First-principles data

Task: estimate the PET-MAD-S 1.6 (machine-learned potential) result for CdZn4Se5 (I-4m2).
Answer: formation energy per atom -0.84 eV atom⁻¹

Task: estimate the RPA@r²SCAN result for orthorhombic In₂GaAs₃ (Immm).
Answer: formation energy per atom -0.06 eV atom⁻¹